ferroelectric orthorhombic HfO2, Sc incorporated on the Hf sublattice (Sc_{Hf}), charge 0, spin 1/2, about C1 symmetry, nucleus: O with 3 Hf at 2.03 to 2.21 Å, 2.59 Å from the atom with the most spin | HSE06 hybrid DFT (remark: a lower, rearranged state exists; the electron may be partly the host's own) | p-orbital spin population in the atom's PAW sphere 0.070 electrons
wurtzite AlN (P63mc, No. 186), H-Li pair (H_{i}–Li_{Al}), charge +1, spin 1, about Cs symmetry, nucleus: N with 4 Al at 1.88 to 1.90 Å, 2.92 Å from the atom with the most spin, mean of 2 alike | HSE06 hybrid DFT (remark: the ground state is unsure) | p-orbital spin population in the atom's PAW sphere 0.028 electrons